First-principles data

| compound | symmetry | case | functional | remark | result |
|---|---|---|---|---|---|
| substitutional magnesium on an iridium site in a-Ir45Ta55 | - | mean over sites | PBEsol on r²SCAN geometries | not checked against measurements; a learned potential made the glass; only 2 sites gave a value | E_sub (vs. bulk Mg and bulk Ir) 1.29 eV |
| complex of two neighboring C_S defects, one in each S plane, in free-standing single-layer 2H-MoS2 | - | - | r²SCAN+rVV10 | not checked against measurements | formation energy when neutral (from graphite and α-S) 7.24 eV |
| hydroxylated α-cristobalite SiO2(101) (single silanols, 4.9 OH/nm²) | - | band of the bend of OH bonded to Si (mixed with the Si-O stretch of OH bonded to Si; motion of the slab's own bonds; the 3rd highest in wavenumber of 3 such; 2 modes per cell) at the reacting site before the step Hf-O-H* + ZrCl4 → Hf-O-ZrCl3* + HCl (earlier: HfCl4 binds at O-H and loses Cl as HCl, then H2O replaces the grafted group's Cl with OH, releasing HCl (three times)), 1.6 nm² cell | rev-vdW-DF2 | such values missed their lab check in r2SCAN+rVV10 | intensity-weighted ⟨ν̃_harm⟩ 867 1/cm |
| hydroxylated monoclinic HfO2(001), with 7.6 bridging OH per nm², then modified (OH replaced by Br: 0.9 per nm²) | - | recoil ejection of Br from the surface, kick along the outward normal to the Br atom, which has 1 Br-Hf bond to the surface and is outermost, 1.06 nm² cell at 0 K | r²SCAN molecular dynamics | not checked against measurements; it probably comes clear as an ion, and the cost of making it neutral is counted | residual outward E_k of escaped Br (est., E_recoil = 5.766 eV) 0.09 eV |
| amorphous Ga-Zn mixed oxide with a molar Ga-to-Zn ratio of 5:1 | - | Ga atom (bonded to 4 O; 2.79 Å from the defect) at an O vacancy (charge +2; the missing O was bonded to 3 Ga; nearest metals Ga at 1.9 Å, Ga at 2.6 Å, Ga at 2.8 Å, Ga at 3.0 Å and Ga at 3.0 Å) | r2SCAN | not checked against measurements; a learned potential made the glass; includes a lasting rearrangement of the glass; without the cell's charged background, about 0.2 eV higher per unit of positive charge; with the core hole its sign may differ | Ga 1s binding energy shift without final-state effects, relative to the Ga average in the defect-free film 0.06 eV; initial-state contribution to the Ga 1s binding energy shift, referenced to the same atom with no defect present 0.10 eV |
| a free-standing (101) film of 8 cation layers cut from polar orthorhombic (Pca21) Hf0.5Zr0.5O2 | - | polar axis c, Hf and Zr in alternate planes, with 3 NH3 taken up on each face per 37 Å² cell | r²SCAN+rVV10 | not checked against measurements; it may have no barrier to the lower form; only metastable | ⟨q_Bader⟩ of cations in cation layer 1 (numbered from the surface that P points to) 2.62 e; ⟨q_Bader⟩ of cations in cation layer 2 (numbered from the surface that P points to) 2.66 e; ⟨q_Bader⟩ of cations in cation layer 3 (numbered from the surface that P points to) 2.67 e; ⟨q_Bader⟩ of cations in cation layer 4 (numbered from the surface that P points to) 2.67 e; ⟨q_Bader⟩ of cations in cation layer 5 (numbered from the surface that P points to) 2.67 e; ⟨q_Bader⟩ of cations in cation layer 6 (numbered from the surface that P points to) 2.68 e |
| the reaction SiCl3I* → SiCl3* + I* on Si/Ti-terminated Ti5Si3(0001) | - | - | rev-vdW-DF2 | not checked against measurements; the program warned about an electronic state | reaction energy with each species adsorbed separately -2.48 eV |
| CCH2CH2CCCHCHC on N/Ir(111) at an N precoverage of 3.9 atoms/nm² | - | 1.03 nm² cell | RPBE//rev-vdW-DF2 | the same calculation in rev-vdW-DF2 missed its lab check on clean surfaces | formation energy (reference species: CH4(g), H2(g)) 10.82 eV; ΔE_ads relative to the clean surface (positive = weaker adsorption) 1.37 eV |
| Hf0.5Zr0.5O2 on SiO2 (both amorphous) | - | Zr atom (bonded to 5 O at 1.94 to 2.25 Å and 1 Si at 2.88 Å; 2.0 Å from the defect's centre; 1.2 Å into the amorphous Hf0.5Zr0.5O2 from the interface) at an O vacancy (charge 0; 0.3 Å into the amorphous Hf0.5Zr0.5O2 from the interface) in a stack | HSE06 ΔSCF | atoms' shifts narrowly missed their lab check; one small model of the interface | Zr 3d core-level shift with respect to the mean binding energy in the interior of a-Hf0.5Zr0.5O2 without the defect -0.45 eV |
| pristine Pt(111) slab | - | band of the Mo-O stretch of O bonded to Mo (one mode per cell) at the reacting site after the step MoO2Cl2 → MoO2Cl* + Cl*, 1.1 nm² cell | PBEsol | the product may have lower forms | average length of the stretching bonds 1.683 Å |
| solid Fe(C6H4N)(C5H5) (C6H4N has SMILES [N-]=C=C1C=CC=C1) | - | molecular crystal, space group P212121, 4 formula units per primitive cell | r²SCAN+rVV10//rev-vdW-DF2 | the same calculation in rev-vdW-DF2 missed its lab check on differences between like compounds | electronic energy change on sublimation (no vibrational terms) 106.4 kJ/mol; sublimation enthalpy ΔH_sub at 298 K 100.8 kJ/mol |
| elementary step MoF6* → MoF5* + F* on tetragonal MoSi2(112) (Si termination) with N(CH3)2 pre-adsorbed at 3.2 per nm² | - | 1.24 nm² cell | RPBE//rev-vdW-DF2 | the saddle is mainly another motion than the bond's breaking | activation energy (E_a) relative to the adsorbed reactant state 0.84 eV |
| Si(100)-(2×1), with one I on each dimer atom | - | etch step (*Si)2(*SiI)SiI + H2O(g) + H2O(g) → (*Si)2(*SiI)Si(OH) + HI(g) + H2O(g) (H2O replacing I, with a second H2O as the proton's relay), 1.18 nm² cell | HSE06-D3(BJ)//r²SCAN+rVV10 | includes the strain of a crowded layer; its k-points omit Γ, so the gap may be too wide | lowest unoccupied orbital energy ε_LUMO of the slab relative to E_vac (post-step, any volatile product removed) -3.99 eV |
| Al1 Ga3 P4 | P-43m, cubic | iridium-for-gallium substitution (IrGa), an ordered alloy, with the pure elements as reservoirs | rev-vdW-DF2 with HSE06 band edges | a lower state may be missing; not checked against measurements | defect formation enthalpy with the Fermi energy at midgap 1.97 eV; most stable charge state with the Fermi level at midgap 0.00 e |
| 4H-SiC | P63mc, hexagonal | sulfur–vacancy defect pair (SC–VSi), 4H polytype, charge 0, spin 1, on the hexagonal site of C and the hexagonal site of Si, about Cs symmetry, nucleus: Si with 4 C at 1.83 to 1.91 Å, 1.83 Å from the atom with the most spin, mean of 2 alike, the higher in isotropic coupling's size of 2 such | HSE06 | the isotropic part lacks core polarization | ²⁹Si HFC A_xx (principal value of smallest magnitude) 12.6 MHz; ²⁹Si A-tensor principal component of second-largest magnitude 13.8 MHz; largest-magnitude principal value of the ²⁹Si hyperfine tensor 14.5 MHz |
| Ga1 N1 | - | cadmium–lithium defect pair (Cd_{Ga}–Li_{i}), charge +1, spin 1/2, about Cs symmetry, nucleus: Li with 3 N at 1.97 Å, 5 Ga at 2.34 to 2.41 Å and 1 Cd at 2.40 Å, part of the defect, 3.95 Å from the atom with the most spin | PBEsol on HSE06 geometries | - | contact hyperfine coupling to the lithium-7 nucleus -0.23 MHz; ⁷Li dipolar hyperfine coupling T (A∥ = a_iso + 2T) 0.10 MHz; ⁷Li quadrupolar coupling constant C_Q -0.20 MHz; ∫(ρ↑ − ρ↓) dV over the atom's Voronoi cell 0.000 electrons |